| formula | symmetry | system | theory | remark | result |
|---|---|---|---|---|---|
| ordered Mg0.4Hg0.2Zn0.4Se | I-4m2 | - | PBEsol+D3 | - | directionally averaged hole effective mass (harmonic mean) 0.317 m0 |
| Ca2AlNbO6 | P21/c | neutral Nb vacancy, 40-atom cell | GGA-PBEsol | - | total magnetic moment per cell 5 Bohr magnetons; largest on-site spin moment 0.574 Bohr magnetons |
| La4GeTe3 | Cmmm | Se substituting for Te (site 2 of 2), 1 in 12 | GGA-PBEsol | - | ΔE_sub -0.82 eV |
| strontium bismuth oxide (Sr5Bi2O2) | P4/mmm | Na_Sr defect (14-fold site), 1 in 20 | optB88-vdW | doubtful: it includes the strain energy of another functional's geometry | ΔE_sub 1.94 eV |
| Sn2Si6C7Ge | Cm | neutral Sn_Si defect (site 4 of 6), 32-atom cell, from the pure elements | GGA-PBEsol | - | ΔEf 2.05 eV |
| Cr2Ga2Se5S | Cm | - | vdW-DF2 | - | heat of formation -0.58 eV per atom |
| YRhZn | P-62m | (10-10) surface, 12.2 Å film | MS-PBEl | - | E_vac − EF 2.94 eV |
| stannite Cu2HgSiTe4 | - | Sb_Si defect, 1 in 5 | r²SCAN | doubtful | ΔE_sub 0.72 eV |
| PtNi2 | C2/m | (100) surface, 11.6 Å film | MACE-MPA-0 (machine-learned potential) | - | specific surface energy 2.28 J/m² |
| ordered Ti2Si0.5Ge0.5WC4 | Cm | - | r²SCAN | - | volumetric mass density 6.258 g/cc; mean nearest-neighbor separation 1.983 Å; a 22.53 Å; cell length b 3.258 Å; lattice parameter c 5.643 Å; interaxial angle β in the conventional cell 104.5 ° |
| Ag8Ga intermetallic | I4/mmm | neutral V_Ag defect (next to 10 Ag and 2 Ga), 27-atom cell, Ga-rich | r2SCAN-L | doubtful: it includes the strain energy of another functional's geometry | ΔEf 0.51 eV |
| C-type Er2Si2O7 | - | - | OFR2 | - | magnetic moment per atom 0.55 Bohr magnetons per atom |
| La2Rh2Zn | C2/c | (001) surface, 7.7 Å film | HSE | - | E_vac − EF 3.35 eV |
| Te2AsPS | C2/m | - | rVV10 | - | V/N 25.7 Å³/atom |
| tin sulfide (SnS2) | Fd-3m | - | WC | - | V/N 23.2 Å³/atom |
| TaO2 | P21/c | (001) surface, 7.6 Å film | r2SCAN+rVV10 | - | E_vac − EF 4.39 eV |
| magnesium zinc oxide (Mg2ZnO3) | P2/m | - | HSE | - | calculated energy gap 4.48 eV |
| yttrium hafnium platinum silicide (Y2HfPt3Si4) | P-4m2 | - | r2SCAN-L | - | mean density of states in a window of roughly ±0.4 eV centred on EF 0.333 states/eV per atom |
| BaPtBi intermetallic | P-6m2 | La_Ba defect, 1 in 8 | PET-MAD-S 1.6 (machine-learned potential) | - | ΔE_sub -0.18 eV |
| cadmium gallium oxide (CdGa4O7) | C2/c | neutral V_Ga defect (site 2 of 2), 24-atom cell, from the pure elements | SevenNet-l3i5+D3(BJ) (machine-learned potential) | - | ΔEf 9.70 eV |
| Ba3Ru2NiO9 | P-3m1 | Fe substituting for Ru, 1 in 4 | r²SCAN | not the ground state | total magnetic moment per cell 16 Bohr magnetons; largest on-site spin moment 2.735 Bohr magnetons |
| WSi2C3 | P3m1 | neutral V_C defect (next to 4 Si), 24-atom cell, from the pure elements | GGA-PBEsol | - | ΔEf 1.83 eV |
| Sr2SnO4 | P42/ncm | Lu substituting for Sr, 1 in 8 | r²SCAN | - | a 5.804 Å; lattice parameter c 12.48 Å; average bond length at the dopant site (7 nearest neighbors) 2.480 Å; ΔV_atom/V_atom 0.922 % |
| MgHgSe2 | Pna21 | - | TM | doubtful: it includes the strain energy of another functional's geometry | heat of formation -0.67 eV per atom |
| tantalum nickel telluride (TaNi2Te2) | Pnma | nanosheet, 1 layer | rVV10 | - | E_vac − EF 4.45 eV |
| CoNi3CuAl5 intermetallic | P4mm | - | GGA-PBEsol | - | mean density of states in a window of roughly ±0.4 eV centred on EF 0.416 states/eV per atom; spin polarisation near the Fermi level 3.13 %; largest on-site spin moment 0.371 Bohr magnetons |
| SrCaAuAl intermetallic | Amm2 | neutral Ca_i defect, 24-atom cell, from the pure elements | r²SCAN | doubtful | ΔEf 1.64 eV |
| LuCuSi | P63/mmc | (11-20) surface, 4.1 Å film | HSE | - | calculated lowest direct band-gap energy E_dir 0.842 eV |
| NbW3Co3NiGe4 | Pm | - | r²SCAN | - | mean interatomic distance between nickel and its 4 nearest neighbouring atoms 2.323 Å; mean interatomic distance between cobalt and its 4 nearest neighbouring atoms 2.325 Å |
| InTeS2 | R-3m | (10-10) surface, 10.9 Å film | SevenNet-l3i5 (machine-learned potential) | - | specific surface energy 0.22 J/m² |
| SnSiO4 | Pmmm | - | LDA+U | - | directionally averaged hole effective mass (harmonic mean) 1.601 m0 |
| Ba2ScO4 | I4/mmm | - | MACE-MPA-0 (machine-learned potential) | without LO-TO splitting | maximum zone-center phonon frequency (no LO-TO splitting) 421 1/cm |